SiFI3(ads) → SiI3(ads) + F(ads) on Si-terminated Mo3Si(110) by rev-vdW-DF2 (remark: not checked against measurements) -> ΔrE for separately adsorbed species -0.02 eV
methyl-terminated amorphous SiO2 with residual OH (2.8 Si-CH3 and 1.4 OH per nm²), a model of SiOCH, reaction O-H* + B2H6 → O-BH2* + BH3* + H2 (with further changes of bonds), 1.45 nm² cell by rev-vdW-DF2//r2SCAN+rVV10 (remark: not checked against measurements; one patch of a glass that a learned potential made; other bonds change too; the slab may have a lower form) -> reaction energy before product desorption, relative to the separated reactants 0.01 eV, ΔEr for non-interacting reactants going to non-interacting products 0.29 eV, by-product desorption energy 0.28 eV
atomic H adsorbed on Ru(0001), with a full layer of H in fcc hollows, coverage 0.99 per nm² by r2SCAN+rVV10 (remark: not checked against measurements) -> adsorption energy (negative if bound) -2.10 eV, adsorption energy referenced to half a gas-phase H2 molecule 0.24 eV
wurtzite-type Al0.83Sc0.17N with gallium substituted on 50% of the cation sites, stress-free, one quasi-random Ga24Al16Sc8N48 cell, uniform polarization reversal through the layered hexagonal structure by r2SCAN+rVV10 (remark: this method missed its lab check; real films switch at far lower fields) -> intrinsic coercive field from the maximum slope of the switching path, forward 30.0 MV/cm, intrinsic switching field from the maximum slope of the energy path, backward 30.0 MV/cm